DFT results

r2SCAN+U predicts that TiVO4 in I-4 has a G of 99 GPa and an E of 254 GPa.

HSEsol predicts that MgAlReN4 in P4_122 has a calculated direct band gap of 2.77 eV, a calculated band-gap energy (incl. SOC) of 2.77 eV, a density of 6.76 g/cm^3 and an energy relative to competing phases of 128 meV per atom.

r²SCAN gives ordered HfPtCuIn0.5Al0.5 in P-4m2 a density of 12.95 g/cm^3, an energy relative to competing phases of 39 meV per atom, an atomisation energy per atom of 5.44 eV atom⁻¹ and a Fermi-level density of states of 0.36 per eV per atom.

a search for surface states (r2SCAN+rVV10) predicts that TeO3 in R-3c (face: (0 1 2)) (remark: a learned potential puts a cut that couldn't be used 0.21 J/m² lower) has a calculated energy range of the band gap covered by surface states of 1.34 eV, a calculated extension of filled surface states into the gap from the valence band edge of 1.31 eV and a calculated band gap narrowing due to unoccupied surface states of 0.03 eV.